First-principles data

According to vdW-DF3-opt2, TiNbRu3Al3 [No. 25] has a density of states within about 0.2 eV of the Fermi level of 0.737 states/eV per atom.
At the r²SCAN level, CoCuIn [No. 107] shows a volume of 13.8 Å³ per atom.
According to AM05+SOC, rock salt uranium monoantimonide has a calculated band gap of 0.00 eV. Experiment gives USb (Fm-3m) a band gap of 0 eV (NaCl type, metallic, no gap).
At the r²SCAN level, La4SiSbSe2 [Imma] (on the lattice of La4SiSbTe2) shows a density of states within about 0.4 eV of the Fermi level of 0.390 states/eV per atom.
According to HSE06, HfNi2Ru4Zn [Amm2] (-1.5% biaxial strain in the (001) plane) has a volume of 13.4 Å³ per atom.
At the HSE06 level, Pb3HgTe4 [No. 123] (pressure: 6 GPa) (remark: doubtful: the average over energy may be far from the value at the Fermi level itself, and can even change the other way) shows a density of states within about 0.2 eV of the Fermi level of 0.197 states/eV per atom.
At the SOGGA level, MnGa2Al6 [No. 189] (P-62m-ordered, unlike-pair fraction 67%) (remark: not the ground state; doubtful) shows a formation energy of -0.01 eV per atom.
At the r2SCAN+D3(BJ)-ATM level, C13H9BrN2O2Te [P21/c] shows a calculated smallest direct gap of 1.471 eV.
At the MACE-MPA-0 (machine-learned potential) level, aluminum orthoarsenate (AlAsO4) [No. 5] shows a transverse speed of sound in a polycrystal of 2.989 km/s and an elastic Debye temperature of 376.9 K.
At the HSE06+D3 level, AsOF [Cc] (at 8 GPa) shows a mean electron effective mass of 0.84 electron masses.
At the vdW-DF3-opt2 level, LaGa [No. 221] shows a formation energy of -0.59 eV per atom.
According to PBEsol, LaPdPb2 [No. 63] has a volume of 26.6 Å³ per atom.
At the PBEsol level, GeHgS2 [No. 156] (remark: doubtful: the cell is unstable against strain in DFT) shows an elastic constant C11 of 95.59 GPa, an elastic constant C12 of 43.91 GPa, an elastic constant C13 of 6.75 GPa, an elastic constant C33 of 24.50 GPa and an elastic constant C44 of -4.74 GPa.
According to MS1, ZrAu4 [No. 87] (remark: doubtful: it includes the strain energy of another functional's geometry) has a formation energy of -0.53 eV per atom.
According to MACE-MPA-0+D3(BJ) (machine-learned potential), NaCuBi2O2S2 [No. 115] has a bulk modulus of 82 GPa.
At the PET-OMat-S (machine-learned potential) level, Ca2CoPtN [No. 123] shows a bulk modulus of 89 GPa.